## gas-phase dissociative ionization e⁻ + SiHEt2 → SiEt2⁺ + H + 2 e⁻
PBE0-D3(BJ)//ωB97X-D3(BJ) results
remark: not checked against measurements
minimum energy thermochemically required for the reaction at 0 K: 10.18 eV

## gas-phase dissociative ionization e⁻ + Ge(allyl)Me3 → GeMe3 + allyl⁺ + 2 e⁻
r2SCAN-D4//ωB97X-D3(BJ) results
remark: not checked against measurements
minimum energy thermochemically required for the reaction at 0 K: 10.77 eV

## a 5-layer stack of WSe2 in AbA BcB CaC AcA CaC stacking, sites lettered from the bottom, anions in capitals
rev-vdW-DF2 with spin-orbit coupling results
remark: not checked against measurements
V_2 − V_1 (mean electrostatic potential at each layer's atoms, layers numbered from the bottom): -42.3 mV
V_3 − V_2 (mean electrostatic potential at each layer's atoms, layers numbered from the bottom): -52.3 mV
V_4 − V_3 (mean electrostatic potential at each layer's atoms, layers numbered from the bottom): -1.5 mV
V_5 − V_4 (mean electrostatic potential at each layer's atoms, layers numbered from the bottom): -9.3 mV

## reaction Sc(acac)3* → Sc(acac)2* + acac* on Sc/Si-terminated ScSi(010) (axes c < a < b), acac: acetylacetonate
harmonic transition-state theory on optB88-vdW//rev-vdW-DF2 results
remark: the same calculation in rev-vdW-DF2 missed its lab check on barriers; the program warned about an electronic state
log10(k1/s⁻¹), forward step, T = 200 °C: 4.6
log10(k1/s⁻¹), forward step, T = 300 °C: 6.2
log10(k1/s⁻¹), forward step, T = 400 °C: 7.4
log10(k_rev/s⁻¹) at 300 °C, per site at unit coverages: -0.1
common logarithm of the reaction probability per molecule striking the surface from the gas at 300 °C: 0.0

## one He atom on free-standing monolayer 1H-MoS2 with two S vacancies, one in each face and as close as they can be, in its physisorption well
r2SCAN+rVV10 results
distance from the midplane of the sheet: 3.90 angstrom
lateral distance from the defect center: 0.06 angstrom
net Bader charge of helium: -0.01 e
closest He···Mo contact distance between guest and sheet: 4.21 angstrom
closest He···S contact distance between guest and sheet: 3.80 angstrom
largest sheet-atom displacement: 0.00 angstrom

## clean (110) surface of molybdenum, reaction MoCl5 → MoCl5* (between the inhibitors) at a full inhibitor layer of pivalic acid (bound by tBuCOOH → C5H9O* + O* + ½ H2; 2.6 per nm²), 1.54 nm² cell
r2SCAN+rVV10 results
remark: not checked against measurements; the top may be a constrained point on the way into the layer
energy of the transition state with respect to the separated reactants: -0.94 eV

## 3C-SiC, Gd substitutional on C (GdC)
r2SCAN with HSE06 band edges results
remark: a lower state may be missing; this method missed its lab check
lowest stable net charge: 0.00 e

## pristine (0001) facet of Ru, ordered monolayer of the amine C6H7N (R-NH2 → RNH2*, R = phenyl), 3.97 molecules per nm², 2 per cell
BEEF-vdW on rev-vdW-DF2 geometries results
remark: this kind of calculation missed its lab check; such changes were mostly too negative
ΔWF upon coating: -2.16 eV

## gaseous Ga2(NHtBu)2Cl4 in the saturated vapor over solid Ga2(NHtBu)2Cl4, molecular crystal, space group P21/c, 2 formula units per primitive cell
r2SCAN-D4//rev-vdW-DF2 results
remark: the same calculation in rev-vdW-DF2 missed its lab check on differences between like compounds; melting and decomposition are ignored; this method overstates metal-organics' vapor pressures, on average over tenfold; a very soft mode may overstate the entropy and pressure
mole fraction at the temperature giving a vapor pressure of 1 Torr: 1

## Si-doped 180° (100) domain wall (Si on the Zr site) in the polar orthorhombic Pca2_1 phase of ZrO2, with the tetragonal pattern reversed and the polar layers in register, charge 0, defect at (0, 0, 0) of the non-polar parent's cell, one defect per 51 Å² of wall
r2SCAN on r2SCAN+rVV10 geometries results
remark: not checked against measurements; the defect partly reverses its neighbours; the two domains differ here, though by symmetry they shouldn't
absolute difference in defect energy between the two domains: 0.031 eV

## Cu in Fm-3m, free-standing wire, 0.75 nm across and running along [100],, 14 atoms per repeat
r2SCAN results
remark: not checked against measurements
per-atom excess energy E_exc vs. bulk (0 K): 0.749 eV atom⁻¹
excess energy per unit nominal surface area at 0 K: 1.98 J m⁻²

## initially bare anatase TiO2(101), after replacing 3.4 O per nm² by S, 1.16 nm² cell
r2SCAN+rVV10 results
VBM of the upper half of the slab vs. vacuum: -7.00 eV
E_LUMO − E_vac for the upper half of the slab: -5.57 eV

## the reaction AlH2* → AlH* + H* on Al-terminated Al3Ti(110)
harmonic transition-state theory on rev-vdW-DF2 results
remark: this method missed its lab check on barriers
log10(k1/s⁻¹), forward step, T = 200 °C: 10.6
log10(k1/s⁻¹), forward step, T = 300 °C: 11.1
log10(k1/s⁻¹), forward step, T = 400 °C: 11.5
log10(k_rev/s⁻¹) at 300 °C, per site at unit coverages: 11.1

## the reaction AlH(N(CH3)2)* → AlH* + N(CH3)2* on Al/Ni-terminated NiAl(110)
harmonic transition-state theory on optB88-vdW//rev-vdW-DF2 results
remark: the same calculation in rev-vdW-DF2 missed its lab check on barriers
log10(k1/s⁻¹), forward step, T = 200 °C: 1.6
log10(k1/s⁻¹), forward step, T = 300 °C: 3.5
log10(k1/s⁻¹), forward step, T = 400 °C: 4.9
log10(k_rev/s⁻¹) at 300 °C, per site at unit coverages: 10.0

## gas-phase reaction Al(SiMe3)3 → Al(SiMe3)2 + SiMe3
a collision-limit estimate on CCSD(T)//PBE0-D3(BJ) results
remark: not checked against measurements
log₁₀ of the upper-bound high-pressure-limit rate coefficient in s⁻¹ at 200 °C: -11.7
log₁₀ of the upper-bound high-pressure-limit rate coefficient in s⁻¹ at 300 °C: -6.3
log₁₀ of the upper-bound high-pressure-limit rate coefficient in s⁻¹ at 400 °C: -2.5

## Sc3SnB in Pm-3m, r2SCAN structure
r2SCAN + spin-orbit coupling + Boltzmann transport with a constant relaxation time results
remark: the same calculation in r2SCAN missed its lab check on Hall coefficients for a constant mean free path; the mean Hall coefficient's sign depends on the scattering that is assumed
ordinary low-field Hall coefficient RH at 295 K (negative for electrons): -20.7 ×10⁻¹⁰ m³/C